compound & symmetry & functional & remark & highest zone-center phonon frequency [cm⁻¹] \\
\hline
GaScO$_{3}$ & P6$_{3}$cm, #185 & r²SCAN & without LO-TO splitting & 718 \\